Calculated properties

| formula | space group | system | theory | result |
|---|---|---|---|---|
| RhPdZnGa | P4mm | - | r2SCAN+D3(BJ)-ATM | mean atomic volume 14 Å3/atom |
| ordered Ga0.5Al0.5As0.5Sb0.5 | Pmm2 | -0.5% equibiaxial strain in (001) | PET-OMAD-S (machine-learned potential) | directionally averaged lattice thermal conductivity κ_L at 300 K 29.26 W/m·K; isotopically pure lattice thermal conductivity κ_pure at 300 K, averaged over x, y and z 29.69 W/m·K |
| CaTiO3 | R-3 | - | PBEsol+DMFT | largest persistent d-electron local moment in the paramagnet 0.000 Bohr magnetons; maximum equal-time d-shell moment 1.163 Bohr magnetons |
| BaWF6 | Fm-3m | -1% uniaxial strain along [001] | r2SCAN+rVV10 | theoretical energy gap 0.0 eV |